First-principles data

Q: What does r2SCAN+rVV10 give for a free-standing (001) film of 6 cation layers cut from monoclinic (P21/c) ZrO2 (in-plane lattice relaxed, with areas as cut, bare) (remark: not checked against measurements; the film left that phase as it relaxed, and what it became depends on the search)?
A: The lower principal in-plane strain from the bulk's lattice (positive if tensile) is -7.40 %, the higher principal in-plane strain from the bulk's lattice (positive if tensile) is 5.96 % and the energy gained by relaxing the in-plane lattice is 135.9 meV per cation.

Task: estimate the r2SCAN+rVV10 result for a freestanding HfO₂ membrane with (1̄11) faces and 2 cation layers, derived from the monoclinic P21/c polymorph (relaxed in-plane lattice parameters, as-cut surface areas, clean surfaces) (remark: not checked against measurements).
Answer: lower principal in-plane strain from the bulk's lattice (positive if tensile) -3.26 %, higher principal in-plane strain from the bulk's lattice (positive if tensile) -2.32 % and energy gained by relaxing the in-plane lattice 57.0 meV per cation